Calculated properties

Crystal	System	Theory	Remark	Result
amorphous SiO2 with 4.1 OH per nm²	C atom (in C4H8O; bonded to 3 H and C) of reacted butanal (inserted into a surface Si-O bond), coverage 0.69 per nm²	HSE06 ΔSCF on r2SCAN+rVV10 geometries	not checked against measurements; one small patch, and a learned potential made the glass; the surface is metastable, as it has a lower form; other products may be lower	core-level C 1s binding-energy shift (relative to C bonded to 3 H and C in gaseous butanal) -0.53 eV
hydroxylated monoclinic HfO2(-111), with 2.3 terminal OH and 2.3 bridging OH per nm²	C atom (bonded to H, 2 C and Ru, and to Hf of the surface) of intact adsorbed RuCp2, coverage 0.76 per nm²	r2SCAN ΔSCF on r2SCAN+rVV10 geometries	not checked against measurements	core-level C 1s binding-energy shift (relative to C bonded to H, 2 C and Ru in gaseous RuCp2) -0.38 eV; initial-state part of the C 1s shift (relative to C bonded to H, 2 C and Ru in gaseous RuCp2) 0.71 eV; final-state (screening) part of the C 1s shift (relative to C bonded to H, 2 C and Ru in gaseous RuCp2) -1.09 eV